CaSnTeO6 [P312] by PET-MAD-S 1.6 (machine-learned potential) => bulk modulus 105 GPa
FrRbAg2Te2 [P-3m1], +3.38% shear strain between [11-20] and [1-100] by HISS => calculated smallest direct gap 1.445 eV, energy relative to the unstrained cell 2.381 meV/atom, shear stress 0.611 GPa
Cd3Hg3S2Se4 [P1] by rVV10 (remark: doubtful: it includes the strain energy of another functional's geometry) => formation energy -0.4 eV per atom
Na2MoBr6 [R-3], under uniaxial strain of -4.5% in the [11-20] direction, other dimensions fixed by rVV10 => lowest optical phonon at the zone centre (negative if imaginary) 33.00 cm⁻¹
MgLaNi2Ge2 [P-3m1] by GGA-PBEsol => formation energy -0.6 eV per atom
In3Ga2B2As7 [R3m], on the lattice of In3Ga2B2P7 by r²SCAN (remark: without LO-TO splitting) => highest zone-center phonon frequency 695 cm⁻¹
TiS [P63/mmc] by PET-OMat-S (machine-learned potential) (remark: without LO-TO splitting) => highest zone-center phonon frequency 366 cm⁻¹
Ba2AuO4 [I4/mmm] by GGA-PBEsol => lowest optical phonon at the zone centre (negative if imaginary) 84.79 cm⁻¹, resistivity from phonons at 300 K (in the basal plane) 28.79 μΩ cm, resistivity from phonons at 300 K (along c) 16770 μΩ cm, electron-phonon coupling constant λ 0.452, electrons' mean free path at 300 K 7.010 nm
BaLuPd2P2 [C2/m] by HSE => calculated band gap 0.0 eV
Ba5Sb2OTe [P4/mmm] by LDA => formation energy -1.7 eV per atom
Zr3Ti3Sn2Si [P-62m] by GGA-PBEsol => lowest optical phonon at the zone centre (negative if imaginary) 113.0 cm⁻¹
Co2NiSi3P6 [C2], at 8 GPa by r²SCAN => lowest optical phonon at the zone centre (negative if imaginary) 36.76 cm⁻¹